With r²SCAN, we obtain for ZrO2 in the polar orthorhombic Pca2_1 structure with Gd replacing 6.25% and Sc replacing 6.25% of the cations, charge-balanced by vacancies on 3.12% of the O sites (cell and ions relaxed to zero stress, single Zr28Gd2Sc2O62 SQS cell, single-domain state, 1 along the long axis, 3 along P measured from the fluorite phase) (remark: not checked against measurements; a more distorted form of the stress-free polar phase is lower) a piezoelectric constant e33 of -1.02 C/m², a piezoelectric constant e31 of -0.88 C/m², a piezoelectric constant e32 of -1.60 C/m², a piezoelectric constant e15 of -0.07 C/m² and a piezoelectric constant e24 of 0.72 C/m².